DFT results

With HSE06, we obtain for Ca7PbTi8O24 [I-4m2] a calculated band gap with spin-orbit coupling of 3.44 eV, a density of 4.63 g/cm³ and an energy above competing phases of 24 meV/atom. With HSE06, we obtain for Ca7CdZr12O32 [Cm] a calculated band gap with spin-orbit coupling of 5.38 eV. With r²SCANh, we obtain for Sr4Mg4HgCo3(PO4)8 [P1] a calculated band gap with spin-orbit coupling of 3.45 eV, a density of 4.24 g/cm³ and an energy above competing phases of 30 meV/atom. With HSE06, we obtain for In24SbAs7O56 [C2] a calculated band gap with spin-orbit coupling of 2.51 eV. With HSEsol, we obtain for Bi3AlTa12O36 [Cm] a calculated band gap with spin-orbit coupling of 4.36 eV, a density of 8.39 g/cm³ and an energy above competing phases of 73 meV/atom. Calculations on NaAg7Cd16Ga8S32 [Cm] with r²SCANh yield a calculated band gap with spin-orbit coupling of 2.29 eV, a density of 4.59 g/cm³ and an energy above competing phases of 1 meV/atom. Calculations on Ba8Ge7SiO24 [P1] with HSE06 yield a calculated band gap with spin-orbit coupling of 5.45 eV, a density of 4.91 g/cm³ and an energy above competing phases of 26 meV/atom. With HSEsol, we obtain for MgCd24Be5Se30 [C2] a calculated band gap with spin-orbit coupling of 1.75 eV, a density of 5.57 g/cm³ and an energy above competing phases of 19 meV/atom.